First-principles data

* diffusion of B along the coincidence interface between Rh(111) and Ti-terminated TiN(111), commensurate 16:13 interface supercell, rotated 13.9°, TiN strained -0.4%/-0.4%: PBEsol (remark: the same calculation in r2SCAN missed its lab check; an idealized interface) activation energy including any defect formation (along [-101]) 2.03 eV, activation energy including any defect formation (along [1-21]) 2.03 eV, activation energy in the easiest direction minus the bulk's -0.28 eV, activation energy in the easiest direction minus the bulk's, plus the segregation energy -0.60 eV